Simulation summary

[r2SCAN-D4//ωB97X-D3(BJ)] gas-phase formation of SiH(CH3)2(SCH3) and CH4 from SiH(CH3)3 and CH3SH by protonolysis (remark: the same calculation in ωB97M-V missed its lab check on activation energies): activation enthalpy at 298 K (from separated reactants, singlet path) = 193.5 kJ/mol
[PBE0-D3(BJ)//ωB97X-D3(BJ)] gas-phase protolysis NbH3Cp2 + HI → NbH2Cp2I + H2 (remark: the same calculation in ωB97M-V missed its lab check on activation energies): activation enthalpy at 298 K (from separated reactants, singlet path) = 34.7 kJ/mol
[PW6B95-D3(BJ)//ωB97X-D3(BJ)] vapor-phase conversion of Sn(CH3)4 and SiCl(CH3)3 into Sn(CH3)3Cl and Si(CH3)4 by exchange of ligands (remark: not checked against measurements): activation enthalpy at 298 K (from separated reactants, singlet path) = 191.3 kJ/mol
[ωB97M-V//ωB97X-D3(BJ)] Cu(acac)2 + Cl → Cu(CH3C(O)CHC(CH2)O)(acac) + HCl in the gas phase, acac: acetylacetonate (remark: this method missed its lab check on activation energies): activation enthalpy at 298 K (from separated reactants, triplet path) = -10.0 kJ/mol
[ωB97M-V//ωB97X-D3(BJ)] gas-phase formation of WCl2F4 and HF from WClF5 and HCl by protonolysis (remark: this method missed its lab check on activation energies): activation enthalpy at 298 K (from separated reactants, singlet path) = 103.0 kJ/mol
[PW6B95-D3(BJ)//ωB97X-D3(BJ)] gas-phase Al(N(CH3)2)3 + CH3 -> Al(CH3NCH2)(N(CH3)2)2 + CH4 (remark: the same calculation in ωB97M-V missed its lab check on activation energies): activation enthalpy at 298 K (from separated reactants, doublet path) = 21.9 kJ/mol
[CCSD(T)//ωB97X-D3(BJ)] gas-phase formation of GeH3OCH(CH3)2 and H2 from GeH4 and CH3CH(CH3)OH by protonolysis (remark: the same calculation in ωB97M-V missed its lab check on activation energies; its basis overbinds saddles with such heavy atoms, so the barrier is probably too low): activation enthalpy at 298 K (from separated reactants, singlet path) = 181.9 kJ/mol
[PW6B95-D3(BJ)//ωB97X-D3(BJ)] gas-phase insertion Ti(N(CH3)2)2Cl2 + SiF2 → Ti(N(CH3)2)2(SiClF2)Cl (remark: the same calculation in ωB97M-V missed its lab check on activation energies; a lower saddle may exist): activation enthalpy at 298 K (from separated reactants, singlet path) = -30.0 kJ/mol
[ωB97M-V//ωB97X-D3(BJ)] vapor-phase conversion of In(C2H5)F2 and Zn(C2H5)2 into In(C2H5)2F and Zn(C2H5)F by exchange of ligands (remark: not checked against measurements; the saddle lies below the separated products): activation enthalpy at 298 K (from separated reactants, singlet path) = -54.0 kJ/mol
[ωB97M-V//ωB97X-D3(BJ)] the gas-phase ligand exchange SiH2F2 + AlH3 → SiH3F + AlH2F (remark: not checked against measurements): activation enthalpy at 298 K (from separated reactants, singlet path) = -11.0 kJ/mol
[PBE0-D3(BJ)//ωB97X-D3(BJ)] vapor-phase conversion of W(CH3)6 and SiH2Cl2 into W(CH3)5Cl and SiH2ClCH3 by exchange of ligands (remark: not checked against measurements): activation enthalpy at 298 K (from separated reactants, singlet path) = 126.9 kJ/mol
[PW6B95-D3(BJ)//ωB97X-D3(BJ) (ωB97X-V for some structures)] gas-phase reaction WCl5 + cyclo[OSiH2OSiH2OSiH2OSiH2] → W(OSiH2OSiH2OSiH2OSiH2Cl)Cl4, second reactant: a molecular model of a siloxane ring of four Si; surface modeled: silica (remark: not checked against measurements; strong spin-orbit coupling is left out): activation enthalpy at 298 K (from separated reactants, doublet path) = 14.7 kJ/mol
[r2SCAN-D4//ωB97X-D3(BJ)] gas-phase reaction between SiH2I2 and SiF2 yielding the insertion product SiHF2SiHI2 (remark: the same calculation in ωB97M-V missed its lab check on activation energies): activation enthalpy at 298 K (from separated reactants, singlet path) = 71.1 kJ/mol
[PW6B95-D3(BJ)//ωB97X-D3(BJ)] oxidative addition reaction RhH(PF3)3 + Si2H6 → RhH(SiH3)2(PF3)3 in the gas phase (remark: the same calculation in ωB97M-V missed its lab check on activation energies): activation enthalpy at 298 K (from separated reactants, singlet path) = -6.5 kJ/mol
[r2SCAN-D4//ωB97X-D3(BJ)] the gas-phase insertion Si(CH3)4 + GeH2 → CH3GeH2Si(CH3)2CH3 (remark: the same calculation in ωB97M-V missed its lab check on activation energies): activation enthalpy at 298 K (from separated reactants, singlet path) = 42.8 kJ/mol
[ωB97M-V//ωB97X-D3(BJ)] gas-phase protolysis YCp3 + N2H4 → Y(NH2NH)Cp2 + CpH (remark: this method missed its lab check on activation energies): activation enthalpy at 298 K (from separated reactants, singlet path) = 50.3 kJ/mol
[CCSD(T)//ωB97X-D3(BJ)] gas-phase oxygen atom transfer reaction IrCl(CO)2 + N2O → IrOCl(CO)2 + N2 (remark: the same calculation in ωB97M-V missed its lab check on activation energies; strong spin-orbit coupling is left out; a far lower saddle may exist; its basis overbinds saddles with such heavy atoms, so the barrier is probably too low): activation enthalpy at 298 K (from separated reactants, triplet path) = 191.6 kJ/mol
[CCSD(T)//ωB97X-D3(BJ)] gas-phase reaction between B(CH3)3 and atomic Cl yielding B(CH2)(CH3)2 and HCl by abstraction (remark: the same calculation in ωB97M-V missed its lab check on activation energies; a lower saddle may exist): activation enthalpy at 298 K (from separated reactants, doublet path) = -12.2 kJ/mol
[PW6B95-D3(BJ)//ωB97X-D3(BJ)] MoO2Br2(g) + CH3C(O)OH(g) → MoO2(CH3C(O)O)Br(g) + HBr(g) (remark: the same calculation in ωB97M-V missed its lab check on activation energies): activation enthalpy at 298 K (from separated reactants, singlet path) = 31.7 kJ/mol
[ωB97M-V//ωB97X-D3(BJ)] vapor-phase conversion of Ti(CH3)Cl3 to Ti(CH3N(CH3)NH)(CH3)Cl2 by protonolysis with (CH3)2NNH2 (byproduct HCl) (remark: this method missed its lab check on activation energies): activation enthalpy at 298 K (from separated reactants, singlet path) = 18.3 kJ/mol
[CCSD(T)//ωB97X-D3(BJ)] the gas-phase ligand exchange SiHCl3 + In(CH3)3 → SiCl3CH3 + InH(CH3)2 (remark: not checked against measurements; its basis overbinds saddles with such heavy atoms, so the barrier is probably too low): activation enthalpy at 298 K (from separated reactants, singlet path) = 86.1 kJ/mol
[PBE0-D3(BJ)//ωB97X-D3(BJ)] vapor-phase conversion of WH(CH3)5 and AlH3 into WH2(CH3)4 and AlH2(CH3) by exchange of ligands (remark: not checked against measurements; the saddle lies below the separated products): activation enthalpy at 298 K (from separated reactants, singlet path) = -125.9 kJ/mol
[PBE0-D3(BJ)//ωB97X-D3(BJ)] gas-phase formation of GaFI2 and HF from GaF2I and HI by protonolysis (remark: the same calculation in ωB97M-V missed its lab check on activation energies): activation enthalpy at 298 K (from separated reactants, singlet path) = -27.2 kJ/mol
[PW6B95-D3(BJ)//ωB97X-D3(BJ)] the gas-phase abstraction SiH2I2 + GeH3 → SiH2I + GeH3I (remark: the same calculation in ωB97M-V missed its lab check on activation energies; the saddle lies below the separated products): activation enthalpy at 298 K (from separated reactants, doublet path) = 10.0 kJ/mol
[ωB97M-V//ωB97X-D3(BJ)] the gas-phase ligand exchange Mo((CH3)3CN)2(N(CH3)2)2 + SiH2Cl2 → Mo((CH3)3CN)2(N(CH3)2)Cl + SiH2ClN(CH3)2 (remark: not checked against measurements): activation enthalpy at 298 K (from separated reactants, singlet path) = -7.0 kJ/mol
[r2SCAN-D4//ωB97X-D3(BJ)] gas-phase formation of BI(CH3)2 and CH4 from B(CH3)3 and HI by protonolysis (remark: the same calculation in ωB97M-V missed its lab check on activation energies): activation enthalpy at 298 K (from separated reactants, singlet path) = 46.5 kJ/mol
[PW6B95-D3(BJ)//ωB97X-D3(BJ)] gas-phase silylation reaction Ta(N(CH3)2)5 + Si2H6 → Ta(N(CH3)2)4(SiH3) + SiH3N(CH3)2 (remark: not checked against measurements): activation enthalpy at 298 K (from separated reactants, singlet path) = 73.4 kJ/mol
[ωB97M-V//PBE0-D3(BJ)] gas-phase reaction SiH2(NEt2)2 + HF → SiH2F(NEt2) + HNEt2 (remark: not checked against measurements; the reactants first form a complex; the barrier from the reactants' complex may be much higher): activation enthalpy at 298 K (one step, from separated reactants) = -3.1 kJ/mol, Gibbs energy of activation at 298 K and 1 bar (one step, from separated reactants) = 47 kJ/mol, Gibbs energy of activation at 500 K and 1 bar (one step, from separated reactants) = 80 kJ/mol, Gibbs energy of activation at 700 K and 1 bar (one step, from separated reactants) = 113 kJ/mol
[ωB97M-V//ωB97X-D3(BJ)] gas-phase formation of SiBr3N(CH3)2 and HBr from SiBr4 and HN(CH3)2 by protonolysis (remark: this method missed its lab check on activation energies): activation enthalpy at 298 K (from separated reactants, singlet path) = 12.0 kJ/mol
[PW6B95-D3(BJ)//ωB97X-D3(BJ)] vapor-phase conversion of BH2CH3 and SiH4 into BH3 and SiH3CH3 by exchange of ligands (remark: not checked against measurements): activation enthalpy at 298 K (from separated reactants, singlet path) = 60.2 kJ/mol
[PW6B95-D3(BJ)//ωB97X-D3(BJ)] Ru(CH2CHCH2)2(cod) + SiH4 → Ru(CH2CHCH2)(SiH3)(cod) + CH3CHCH2 (silylation, gas phase), cod: 1,5-cyclooctadiene (remark: not checked against measurements; part of the path wasn't followed, so the barrier may be higher): activation enthalpy at 298 K (from separated reactants, singlet path) = 74.9 kJ/mol
[r2SCAN-D4//ωB97X-D3(BJ)] gas-phase oxidative addition of Si2H6 to the N,N'-dimethylacetamidinate complex Rh(Me-amd)(CO)2, forming Rh(Me-amd)(SiH3)2(CO)2, Me-amd: N,N'-dimethylacetamidinate (remark: the same calculation in ωB97M-V missed its lab check on activation energies): activation enthalpy at 298 K (from separated reactants, singlet path) = 36.8 kJ/mol